Computed values

Compound & System & Functional & Remark & Result \\
\hline
AlN & tantalum replacing aluminum, N↑ − N↓ equivalent to 0 μB at q = +2 and 1 μB at q = +1 & HISS & from an extrapolated curve; such barriers missed their lab check, and real ones can be far lower & classical capture barrier from the configuration-coordinate curves (electron capture at charge +2) 1.40 eV \\
ZnO & defect pair of a vacant oxygen site and silicon replacing zinc, N↑ − N↓ equivalent to 1 μB at q = +3 and 0 μB at q = +2 & r2SCAN & one charge is never the lowest (negative U); the pair isn't bound at some charges; from an extrapolated curve; such barriers missed their lab check, and real ones can be far lower & classical capture barrier from the configuration-coordinate curves (electron capture at charge +3) 0.02 eV \\